## InGaO$_3$(11$\bar{2}$0) deposited on silicon diselenide (010)
r²SCAN+rVV10 with HSE06 band edges results
valence band offset E$_v$(InGaO$_3$) − E$_v$(SiSe$_2$): -0.33 eV
conduction band offset E$_c$(InGaO$_3$) − E$_c$(SiSe$_2$): 0.31 eV